Simulation summary

Q: What does r2SCAN+rVV10 give for Sr-doped antipolar Pbca HfO₂ (Sr on 6.25% of cation sites, compensating vacancies on 3.12% of O sites) with the dopants filling adjacent cation planes normal to the polar-phase c axis one after another (variable-cell relaxation to zero stress, Hf₃₀Sr₂O₆₂ supercell)?
A: The mean Sr charge state from Bader partitioning, positive for electron loss is 1.59 e, the mean Hf charge state from Bader partitioning, positive for electron loss is 2.72 e and the mean O charge state from Bader partitioning, positive for electron loss is -1.37 e.

Q: What does r2SCAN+rVV10 give for Hf₀.₅Zr₀.₅O₂:Sr,W (3.12 and 3.12 cat%, respectively) in the monoclinic P21/c phase (zero external stress, random alloy modelled by one Hf₁₅Zr₁₅SrWO₆₄ SQS)?
A: The mean Sr charge state from Bader partitioning, positive for electron loss is 1.58 e, the mean Hf charge state from Bader partitioning, positive for electron loss is 2.72 e, the mean Zr charge state from Bader partitioning, positive for electron loss is 2.68 e, the mean W charge state from Bader partitioning, positive for electron loss is 3.13 e and the mean O charge state from Bader partitioning, positive for electron loss is -1.34 e.

Task: estimate the r2SCAN+rVV10 result for tetragonal (P42/nmc) ZrO2 with Sr on 3.12% of the cation sites, compensating vacancies on 1.56% of the O sites and uncompensated vacancies on 3.12% of the O sites (stress-free, one quasi-random Zr31SrO61 cell).
Answer: mean Sr charge state from Bader partitioning, positive for electron loss 1.59 e, mean Zr charge state from Bader partitioning, positive for electron loss 2.62 e and mean O charge state from Bader partitioning, positive for electron loss -1.36 e